{"formula": "Ti", "sg": "P63/mmc, no. 194", "case": "interstitial iridium (Ir_i) diffusion", "xc": "r²SCAN", "magnetic moment of Ir in the lowest-energy state [μB]": 0, "ΔV_rel (ground state) [Å³]": 16.1, "shortest Ir–Ti interatomic distance in the most stable configuration [Å]": 2.35}